First-principles data

SnPbSi$_3$Ge$_5$ [P1]
functional: GGA-PBEsol
Sn$_2$Si$_3$Ge$_5$–Pb$_2$Si$_3$Ge$_5$ mixing energy (C2 endmembers as reference): 0.895 meV per atom